At the BEEF-vdW level, Ti2AlN MAX phase (+1.6% uniaxial strain along [0001], other dimensions held) shows a calculated band gap of 0.0 eV. Experimentally, unstrained Ti2AlN (MAX phase, P63/mmc) has a band gap of 0 eV (a metal, no gap).
According to DFT-r2SCAN, H4NiO2Br2 [C2/m] has a calculated band gap of 2.0 eV.
According to DFT-HSE06, CuInGaTe4 [No. 16] has a calculated band gap of 0.0 eV.
At the rSCAN level, Fe3PtNi2 [No. 51] shows a calculated band gap of 0.0 eV.